Calculated properties

PBEsol run on GaSBr, sheet, -0.5% biaxial strain in its plane finished: electron affinity χ = 4.85 eV
PBE+D3(BJ) run on AgSbF₂Br₂ in P4mm, +0.5% biaxial strain parallel to (001) finished: perpendicular strain ε⊥ along the (001) normal = -0.824 %
PBEsol run on CsPbBrCl₂ perovskite in P4/mmm finished: mean atomic volume = 37.2 A^3/atom
LDA run on Sc2Mo4Al3C3 in Cmcm, +0.8% biaxial strain in the (001) plane finished: computed band-gap energy = 0.00 eV
r2SCAN run on HgZnS2 in P63mc finished: lattice constant a = 3.968 Å, c-axis length = 13.26 Å, density ρ = 6.062 g cm⁻³, average nearest-neighbor distance = 2.388 Å, d_min(Zn–first shell) = 2.319 Å, longest Zn–neighbour distance in the first coordination sphere = 2.397 Å
GLLB-SC run on ordered Sn₀.₅Ge₀.₅Se in P2₁/m, ordered, space group Pm, 0% unlike pairs finished: computed band-gap energy = 1.04 eV
r2SCAN run on CoCl2, sheet, -0.75% uniaxial strain along a shortest lattice vector finished: lowest ω_opt(Γ) (< 0 if imaginary) = 157.9 cm-1
PBEsol+D3 run on NaCsGeF₆ in F-43m finished: polycrystalline shear modulus in the Voigt-Reuss-Hill approximation = 15.96 GPa, Young's modulus E in the Hill approximation = 41.72 GPa, elastic stiffness constant C11 = 54.92 GPa, elastic stiffness constant C12 = 26.55 GPa, elastic stiffness constant C44 = 17.27 GPa
SevenNet-l3i5 (machine-learned potential) run on Bi2YLuO6 in P3m1 finished: elastic stiffness constant C44 = 52.93 GPa
LDA run on Pb₂ScNbO₆ in Pmm2 finished: mean atomic volume = 13.2 A^3/atom
LAK run on Co₃Pd in Imm2, ferromagnetic configuration (remark: doubtful: it includes the strain energy of another functional's geometry) finished: enthalpy of formation = 0.08 eV atom⁻¹
PET-MAD-S 1.6 (machine-learned potential) run on YCd2Ge2 in P-3m1 finished: lowest ω_opt(Γ) (< 0 if imaginary) = 67.08 cm-1
PET-MAD-S 1.6 (machine-learned potential) run on Ga₆P₂AsSb₃ in P3m1 (remark: without LO-TO splitting) finished: top zone-centre optical mode = 355 cm-1
PBE run on TiSiO₄ in P6₃mc (remark: doubtful) finished: mh* (harmonic average over directions) = 1.826 m_0
PBEsol run on ordered Sn₀.₂₅Si₀.₇₅O₂ in C2/m, 6 GPa finished: mean atomic volume = 8.7 A^3/atom
LDA run on Hf3S4Se2, sheet, +1% uniaxial strain in its plane, at right angles to a shortest lattice vector finished: electron affinity χ = 5.32 eV